With HSE06+D3, we obtain for CO₂ (carbon dioxide) (Pbcn, orthorhombic) (under 3 GPa pressure) a calculated band gap of 8.53 eV.

Calculations on Nb3Mo2Ru (Cmmm) (-1.5% biaxial strain in the (001) plane) with DFT-PBEsol yield a density of states within about 0.4 eV of the Fermi level of 0.573 states/eV per atom, an energy relative to the unstrained cell of 11.69 meV/atom and a mean in-plane stress, positive in tension of -7.377 GPa.

With rev-vdW-DF2, we obtain for Hf₃Se₄Te₂ (C2/m, monoclinic) (under 2 GPa pressure) a volume of 25.3 Å³/atom.

With DFT-PBEsol, we obtain for TlInCdGeTe4 (I222) (on the lattice of TlInCdGeSe4) a bulk modulus of 54 GPa.